At the GGA-PBEsol level, the band of the less bonded N-H stretch of hydrogen-bonded NH2 bonded to Mo and Si (one mode per cell) at the reacting site after the step Mo(CO)6 → Mo(CO)5* + CO on β-Si₃N₄(0001) functionalized with NH₂ at 6.0/nm² and NH at 6.0/nm² (1.5 nm² surface cell) (remark: such values missed their lab check in r2SCAN+rVV10; the product may have lower forms) shows a vibrational frequency in the harmonic approximation of 3302 cm^-1. At the r2SCAN+rVV10 level, the band of the antisymmetric Si-C stretch of CH3 bonded to Si (mixed with the skeletal bend at Si bonded to two C, Cl and O; rock of CH3 bonded to Si; one mode per cell) at the reacting site after the step O-H* + SiMe3Cl → O-SiMe2Cl* + CH4 on α-cristobalite SiO₂(101) with a single-silanol density of 4.9 nm⁻² (1.6 nm² surface cell) (remark: such values missed their lab check in r2SCAN+rVV10; the product may have lower forms) shows a vibrational frequency in the harmonic approximation of 821 cm^-1 and a harmonic frequency with H replaced by D of 740 cm^-1. According to GGA-PBEsol, the band of the scissor of NH2 bonded to Si (4 modes per cell) on Si(100)-(2×1), with one NH2 and one H on each dimer, and every NH2 on the same side of the row (1.2 nm² cell) has a mean harmonic wavenumber weighted by IR intensity of 1501 cm^-1. At the PBEsol at r2SCAN's lattice level, Cl on C's site next to interstitial H in 4H-SiC (space group P63mc) (4H polytype, charge +2, Cs symmetry, local vibrational mode: the highest of 3, mainly a stretch of Si-H) (remark: the structure may be metastable in r2SCAN) shows a vibrational frequency in the harmonic approximation of 2182 cm^-1. At the RPBE at r2SCAN's lattice level, the complex formed by C at the O position and a H interstitial in β-Ga₂O₃ (space group C2/m, #12) (charge +1, at a 3-fold site of O, C1 symmetry, local vibrational mode: the 2nd highest of 4, a bend or wag of H across its bond to O) shows a harmonic frequency calculated in the 80-atom host supercell with one k-point of 1340 cm^-1. According to RPBE at r2SCAN's lattice, a B interstitial in monoclinic HfO₂ (space group P2₁/c, #14) (charge +3, C1 symmetry, local vibrational mode: the highest of 3) (remark: its lab check passed, but had no case like this; the structure may be metastable in r2SCAN) has a vibrational frequency in the harmonic approximation of 1083 cm^-1. According to RPBE at r2SCAN's lattice, the complex formed by Ca at the Al position and a H interstitial in α-Al₂O₃ (space group R-3c, #167) (charge +2, C1 symmetry, local vibrational mode: the highest of 2, mainly a stretch of O-H) (remark: rough, as the stretch pulls hard on its neighbours) has a vibrational frequency in the harmonic approximation of 3190 cm^-1. At the r2SCAN+rVV10 level, the band of the C-H stretch of CH bonded to three C (one mode per cell) at the reacting site before the step C-H* + HfCl4 → C-HfCl3* + HCl on H-terminated diamond(111) (one H per surface C atom) (0.9 nm² surface cell) shows a vibrational frequency in the harmonic approximation of 2920 cm^-1, an anharmonic frequency (Morse estimate) of 2784 cm^-1 and a harmonic frequency with H replaced by D of 2147 cm^-1. According to ωB97X-D3(BJ), gaseous PS2⁺ (singlet, rearranged, cation of: phosphorus disulfide) has a harmonic vibrational frequency of mode 1 of 3 (ascending order) of 458 cm^-1, a harmonic vibrational frequency of mode 2 of 3 (ascending order) of 484 cm^-1 and a harmonic vibrational frequency of mode 3 of 3 (ascending order) of 746 cm^-1. According to RPBE at r2SCAN's lattice, the complex formed by C at the O position and a H interstitial in ordered Hf₀.₅Zr₀.₅O₂ (space group Pc, #7) (polar orthorhombic phase, Hf and Zr in alternate (001) planes, charge -1, at a 4-fold site of O, C1 symmetry, local vibrational mode: the 3rd highest of 3) (remark: its lab check passed, but had no case like this; may lie within the host's longitudinal optical band) has a vibrational frequency in the harmonic approximation of 779 cm^-1. At the r²SCAN level, a H interstitial in cubic Y₂O₃ (space group Ia-3, #206) (charge -1, C3 symmetry, local vibrational mode: the 2nd highest of 2) shows a vibrational frequency in the harmonic approximation of 992 cm^-1 and a harmonic vibrational frequency of the deuterated defect (H → D) of 725 cm^-1.